Computed values

| crystal | case | functional | remark | work function Φ [eV] |
|---|---|---|---|---|
| FeClBr | sheet | DFT-PBEsol | doubtful | 5.11 |